Computed values

[DFT-r2SCAN] a-CoCrSi (atomic ratio Co:Cr:Si = 62:20:18) (remark: a learned potential made the glass; some cells are partly ordered): density = 7.54 g/cm³
[r²SCAN+rVV10] melt-quenched amorphous GeSbSe (atomic ratio Ge:Sb:Se = 31:16:53) (remark: a learned potential made the glass): density = 4.92 g/cm³